## InGaZnO4 quenched into the amorphous state at 3 K ps⁻¹, O atom (bonded to 1 Ga and 3 Zn; 3.48 Å from the defect) at an O vacancy holding one H (charge +1; as H on metal; the missing O was bonded to 3 In and 1 Zn; nearest metals Zn at 2.0 Å, In at 2.0 Å, In at 2.7 Å, In at 3.1 Å and Ga at 3.3 Å)
LAK on r²SCAN geometries results
remark: such values missed their lab check; a learned potential made the glass
C_Q(¹⁷O): 3.08 MHz